First-principles data

Compound & System & Functional & Energy relative to the unstrained cell [meV/atom] & Mean in-plane stress, positive in tension [GPa] \\
\hline
iridium (Ir) & ε_biax = +3% in the (001) plane, all other strains zero & MEAM (force field) & 61.46 & 21.38 \\
zinc telluride (ZnTe) & ε_biax = +1.5% in the (001) plane & PET-OMAD-S (machine-learned potential) & 2.381 & 0.900 \\